Computed values

Compound & Symmetry & Case & Functional & Remark & ΔE$_{sub}$ [eV] \\
\hline
L12 SnPd$_{3}$ & Pm$\bar{3}$m & $\mathrm{Fe_{Pd}}$, 1-in-24 replacement & rSCAN & doubtful: it includes the strain energy of another functional's geometry & 1.05 \\
rock-salt GaN & Fm$\bar{3}$m & vanadium on the Ga site, 1-in-16 replacement & TM & doubtful: it includes the strain energy of another functional's geometry & -0.83 \\
In$_{8}$N$_{3}$As$_{5}$ & Pmm2 & $\mathrm{Se_{As}}$ (site 1 of 3), 1-in-10 replacement & HSE & doubtful: it includes the strain energy of another functional's geometry & -0.79 \\
TaY$_{3}$O$_{7}$ & P$\bar{1}$ & $\mathrm{P_{O}}$ (site 1 of 7), 1-in-28 replacement & GGA-PBEsol & - & 6.50 \\